DFT results

r2SCAN+rVV10 run on Ca₁₂Al₁₄O₃₃ [I4̄] finished: maximum phonon frequency at Γ with the non-analytical term correction = 940 cm^-1
r2SCAN+rVV10 run on perovskite KMgF₃ [Pm3̄m] finished: maximum phonon frequency at Γ with the non-analytical term correction = 580 cm^-1
r²SCAN run on fluorite CaF₂ finished: maximum phonon frequency at Γ with the non-analytical term correction = 476 cm^-1, LO phonon frequency at Γ = 476 cm^-1; vs experiment: zone-centre LO phonon 473 cm⁻¹ (fluorite)
B3LYP run on GaP finished: maximum phonon frequency at Γ with the non-analytical term correction = 390 cm^-1, LO phonon frequency at Γ = 390 cm^-1; vs experiment: zone-centre LO phonon 403 cm⁻¹ (approximate, 430 nm particles with bulk-like spectrum, Raman scattering)
RPBE run on trippkeite (CuAs₂O₄) (remark: it relaxed far from the starting structure) finished: maximum phonon frequency at Γ with the non-analytical term correction = 730 cm^-1
r²SCAN run on BaMnO₃ [P6₃mc] (remark: with HSE06's ε∞) finished: maximum phonon frequency at Γ with the non-analytical term correction = 695 cm^-1
r2SCAN+rVV10 run on rock-salt InTe (remark: the same as without the splitting, since it is a metal in r²SCAN+rVV10) finished: maximum phonon frequency at Γ with the non-analytical term correction = 88.3 cm^-1
LDA run on rock-salt MnO [Fm3̄m] finished: maximum phonon frequency at Γ with the non-analytical term correction = 412 cm^-1, LO phonon frequency at Γ = 412 cm^-1; vs experiment: zone-centre LO phonon 552 cm⁻¹ (rocksalt, 298 K, IR reflectance)
HSE06 run on monoclinic Ga2S3 [Cc] finished: maximum phonon frequency at Γ with the non-analytical term correction = 437 cm^-1; vs experiment: Ga2S3 (γ, F-43m): zone-centre LO phonon 10.8 THz, or 360 cm⁻¹ (298 K, infrared reflectivity)
r2SCAN+D4 run on GaAs finished: maximum phonon frequency at Γ with the non-analytical term correction = 291 cm^-1, LO phonon frequency at Γ = 291 cm^-1; vs experiment: zone-centre LO phonon 8.55 THz (zinc blende, 296 K, inelastic neutron scattering)
GGA-PBEsol run on orthorhombic YFeO₃ finished: maximum phonon frequency at Γ with the non-analytical term correction = 557 cm^-1
r2SCAN+D3 run on double perovskite Ba₂MgWO₆ finished: maximum phonon frequency at Γ with the non-analytical term correction = 819 cm^-1
B3LYP run on calcite-type FeBO₃ finished: maximum phonon frequency at Γ with the non-analytical term correction = 1358 cm^-1
r2SCAN+rVV10, harmonic run on KPb2Cl5 [P21/c] (remark: it relaxed far from the starting structure) finished: maximum phonon frequency at Γ with the non-analytical term correction = 231 cm^-1
PBE0 run on gahnite (ZnAl₂O₄) finished: maximum phonon frequency at Γ with the non-analytical term correction = 838 cm^-1
HSE06 run on Si finished: maximum phonon frequency at Γ with the non-analytical term correction = 528 cm^-1; vs experiment: zone-centre LO phonon 15.53 THz (diamond)